Crystal, Symmetry, System, Method, Remark, Result
HfO2, Pca21, "interstitial hydrogen atom paired with a native oxygen interstitial, charge -3, C1 symmetry, local vibrational mode: the 2nd highest of 4", HSE06 at r2SCAN's lattice, -, harmonic wavenumber for a supercell of 96 lattice sites with single-k-point sampling 1293 cm^-1
4H-SiC, -, "vacant silicon site paired with an interstitial fluorine atom, 4H polytype, charge -2, Cs symmetry, local vibrational mode: the only one, mainly a stretch of C-F", RPBE at r2SCAN's lattice, may lie within the host's longitudinal optical band, mode frequency (harmonic) 935 cm^-1
pristine Ru(0001) slab, -, "band of the symmetric Ru-F stretch of F bonded to three Ru (one mode per cell) at the reacting site before the step F* + SiF3* → SiF4 (earlier: SiF4 dissociates at its bond to F), 1.0 nm² cell", GGA-PBEsol, such values missed their lab check in r2SCAN+rVV10, harmonic normal-mode frequency 384 cm^-1
alpha-cristobalite SiO2 (101) surface carrying 4.9 × 10¹⁴ single silanols/cm², -, "band of the bend of OH bonded to Hf and Si (one mode per cell) at the reacting site before the step O-HfCl3* + H2Se → O-HfCl2(SeH)* + HCl (earlier: HfCl4 binds at O-H and loses Cl as HCl), 1.6 nm² cell", r2SCAN+rVV10, such values missed their lab check in r2SCAN+rVV10, harmonic normal-mode frequency 1131 cm^-1; harmonic wavenumber after deuteration (H → D) 869 cm^-1